First-principles data

r²SCAN run on Al8P3As4Sb (Pm), neutral Sb vacancy, 64-atom cell, from the pure elements finished: formation energy = 2.8 eV
r²SCAN+SOC run on Zr5Ru (P4/mmm), neutral ruthenium-site vacancy (V_Ru), Zr-rich limit, 24-atom supercell finished: formation energy = 0.8 eV
HSE06 run on KCuHfS3 (Cmcm), neutral copper-site vacancy (V_Cu), relative to the pure elements, supercell of 36 atoms (remark: doubtful: it includes the strain energy of another functional's geometry) finished: formation energy = 1.8 eV
GGA-PBEsol run on Ni3AuSb8 (R-3), neutral Sb-on-Au antisite, 48-atom cell, from the pure elements finished: formation energy = 0.8 eV
BEEF-vdW run on Rh2AsBi (P21/c), neutral arsenic-site vacancy (V_As), relative to the pure elements, supercell of 32 atoms (remark: doubtful: it includes the strain energy of another functional's geometry) finished: formation energy = 2.0 eV
MACE-MPA-0+D3(BJ) (machine-learned potential) run on Cd6ZnTe7 (R3m), neutral O interstitial, 42-atom cell, from the pure elements finished: formation energy = -0.8 eV
optPBE-vdW run on PdNi2InSb (P3m1), neutral nickel-on-palladium antisite (Ni_Pd), relative to the pure elements, supercell of 30 atoms (remark: doubtful: it includes the strain energy of another functional's geometry) finished: formation energy = 0.5 eV
PET-MAD-S 1.6 (machine-learned potential) run on Ba2AlSiP (P-1), neutral barium-site vacancy (V_Ba) (14-fold site), relative to the pure elements, supercell of 30 atoms finished: formation energy = 4.0 eV